First-principles data

reaction PtF6(g) + 6 CH3CH2I(g) + 3 H2(g) → Pt(s) + 6 C2H4(g) + 6 HF(g) + 6 HI(g); optB88-vdW//rev-vdW-DF2 (remark: this method missed its lab check, putting depositions too far uphill); electronic contribution to the reaction energy -1.59 eV; thermodynamic driving force as ΔG of reaction at 200 °C, each gas at 1 bar -7.68 eV; thermodynamic driving force as ΔG of reaction at 300 °C, each gas at 1 bar -8.82 eV; thermodynamic driving force as ΔG of reaction at 400 °C, each gas at 1 bar -9.95 eV
reaction 1/2 Al(CH3)3(g) + NiCl2(g) → Ni(s) + 1/2 Al(CH3)Cl2(g) + CH3Cl(g); optB88-vdW//rev-vdW-DF2 (remark: this method missed its lab check, putting depositions too far uphill); electronic contribution to the reaction energy -2.25 eV; thermodynamic driving force as ΔG of reaction at 200 °C, each gas at 1 bar -1.99 eV; thermodynamic driving force as ΔG of reaction at 300 °C, each gas at 1 bar -1.94 eV; thermodynamic driving force as ΔG of reaction at 400 °C, each gas at 1 bar -1.89 eV
reaction 2 Ni(PF3)4(g) + 27 Al(CH3)3(g) + 57/2 H2(g) → Ni2Al3(s) + 24 Al(CH3)2F(g) + 33 CH4(g) + 8 PH3(g); RPBE//rev-vdW-DF2 (remark: this method missed its lab check, putting depositions too far uphill); electronic contribution to the reaction energy -47.87 eV; thermodynamic driving force as ΔG of reaction at 200 °C, each gas at 1 bar -49.74 eV; thermodynamic driving force as ΔG of reaction at 300 °C, each gas at 1 bar -50.72 eV; thermodynamic driving force as ΔG of reaction at 400 °C, each gas at 1 bar -51.58 eV
reaction Hf(CH3O)(MeCp)2(CH3)(g) + 2 SiH2I2(g) → HfSi(s) + 2 cyclo[C(CH2)CHCHCHCH](g) + SiI4(g) + HCHO(g) + 3 H2(g) + CH4(g); optB88-vdW//rev-vdW-DF2 (remark: this method missed its lab check, putting depositions too far uphill); electronic contribution to the reaction energy 5.13 eV; thermodynamic driving force as ΔG of reaction at 200 °C, each gas at 1 bar 1.59 eV; thermodynamic driving force as ΔG of reaction at 300 °C, each gas at 1 bar 0.97 eV; thermodynamic driving force as ΔG of reaction at 400 °C, each gas at 1 bar 0.34 eV
reaction Ni(iPr-amd)2(g) + 3/4 [AlH(CH3)2]2(g) → NiAl(s) + 1/2 Al(CH3)3(g) + 2 CH3CH(CH3)NC(CH3)NC(CH3)CH3(g) + H2(g) + 3/2 CH4(g), iPr-amd: N,N'-diisopropylacetamidinate; RPBE//rev-vdW-DF2 (remark: this method missed its lab check, putting depositions too far uphill); electronic contribution to the reaction energy -1.84 eV; thermodynamic driving force as ΔG of reaction at 200 °C, each gas at 1 bar -4.45 eV; thermodynamic driving force as ΔG of reaction at 300 °C, each gas at 1 bar -4.94 eV; thermodynamic driving force as ΔG of reaction at 400 °C, each gas at 1 bar -5.42 eV
the reaction 3 WOF4(g) + 3/2 CH3CH2I(g) → W(s) + 2 WF6(g) + 3 CO(g) + 3 H2(g) + 3/2 HI(g); r²SCAN+rVV10//rev-vdW-DF2 (remark: this method missed its lab check, putting depositions too far uphill); electronic contribution to the reaction energy 7.53 eV; thermodynamic driving force as ΔG of reaction at 200 °C, each gas at 1 bar 3.69 eV; thermodynamic driving force as ΔG of reaction at 300 °C, each gas at 1 bar 3.06 eV; thermodynamic driving force as ΔG of reaction at 400 °C, each gas at 1 bar 2.43 eV
reaction Rh(hfac)(CO)2(g) + 9/4 N2H4(g) → Rh(s) + CO2(g) + 4 HCN(g) + 2 CO(g) + 1/4 N2(g) + 6 HF(g), hfac: hexafluoroacetylacetonate; r²SCAN+rVV10//rev-vdW-DF2 (remark: this method missed its lab check, putting depositions too far uphill); electronic contribution to the reaction energy 3.28 eV; thermodynamic driving force as ΔG of reaction at 200 °C, each gas at 1 bar -4.82 eV; thermodynamic driving force as ΔG of reaction at 300 °C, each gas at 1 bar -6.33 eV; thermodynamic driving force as ΔG of reaction at 400 °C, each gas at 1 bar -7.84 eV
the reaction ScCp3(g) + SiH3CH3(g) → ScSi(s) + 43/14 CpH(g) + 9/14 CH4(g); rev-vdW-DF2 (remark: this method missed its lab check, putting depositions too far uphill); electronic contribution to the reaction energy 1.56 eV; thermodynamic driving force as ΔG of reaction at 200 °C, each gas at 1 bar 0.39 eV; thermodynamic driving force as ΔG of reaction at 300 °C, each gas at 1 bar 0.13 eV; thermodynamic driving force as ΔG of reaction at 400 °C, each gas at 1 bar -0.11 eV